Calculated properties

## tetragonal InAuO in P4/mmm
DFT (LDA) results
ΔE_f: -0.14 eV per atom

## orthorhombic CdZn3S2Se2 in Cmm2, +2.4% isotropic strain within the (100) plane
PBEsol+D3 results
directionally averaged hole effective mass (harmonic mean): 0.291 m_e
strain-induced change in total energy: 9.320 meV per atom
average in-plane normal stress (+ tensile, − compressive): 2.807 GPa

## BaLuO2I in Cmcm
DFT (PBEsol) results
lowest optical-branch frequency at the BZ center (negative for an imaginary mode): 31.79 cm^-1
mean high-frequency relative permittivity: 4.326
zero-frequency electronic refractive index (directional average): 2.080

## orthorhombic ordered Sn0.25Ge0.125Si0.625 in Cmm2
MACE-MPA-0 (machine-learned potential) results
remark: without LO-TO splitting
highest Γ-point phonon frequency: 385 cm^-1

## trigonal SnSi2CGe2 in P3m1, -1% isotropic strain within the (0001) plane
r²SCAN+SOC results
mean atomic volume: 19.1 A^3/atom

## Sn2Si2CGe3 in R3m
DFT (PBEsol) results
mean atomic volume: 21.8 A^3/atom

## LiF, uniaxially strained by +1% along [001]
DFT (PBE) results
lowest optical-branch frequency at the BZ center (negative for an imaginary mode): 249.4 cm^-1
mean high-frequency relative permittivity: 2.049
zero-frequency electronic refractive index (directional average): 1.431
extraordinary minus ordinary refractive index: 0.002
measured: unstrained LiF (Fm-3m): electronic permittivity 1.936 (at 589 nm, at sodium D line, not extrapolated to infinite wavelength), refractive index 1.392 (single crystal, visible)

## monoclinic ordered InP0.375As0.625 in Pm, Pm chemical order, 33% hetero-pairs
DFT (r2SCAN) results
total energy with respect to the Pm configuration with 46% unlike-atom pairs: -0.061 meV per atom

## monoclinic Zr2SnPtS8 in C2/m, +2.4% isotropic strain within the (100) plane
HSE06@PBE results
calculated energy band gap: 1.26 eV

## Ga4TeSe2S in P3m1, P3m1 order with 25% unlike pairs
DFT (LDA) results
directionally averaged hole effective mass (harmonic mean): 0.273 m_e

## trigonal Cu6SeS5 in P3m1, pressure: 1.5 GPa
optB88-vdW results
mean atomic volume: 17.7 A^3/atom

## monoclinic HfPtSe4 in P2/m, +3% equibiaxial strain in (100), other strain components zero
PBE+D3(BJ) results
mean NN distance: 2.590 Å
minimum first-shell distance around Hf: 2.679 Å
distance from Hf to its farthest first-shell neighbor: 2.699 Å